* Al2Sc (space group Fd-3m), stoichiometric crystal: r2SCAN + transition-state theory with r2SCAN vibrations (remark: this method missed its lab check on diffusion in compounds; a lower path may exist) diffusion activation energy Q at 300 °C for net transport of entire formula units (not tracer diffusion) 2.94 eV, log10 D of whole formula units (D in cm²/s, net transport, not tracer) at 100 °C -40.5, log10 D of whole formula units (D in cm²/s, net transport, not tracer) at 300 °C -26.7, log10 D of whole formula units (D in cm²/s, net transport, not tracer) at 400 °C -22.8, frequency factor D$_{0}$ for net diffusion of complete formula units, not tracer diffusion 0.2 cm²/s, ΔV* for diffusion of whole formula units (net transport, not tracer) 1.45 atomic volumes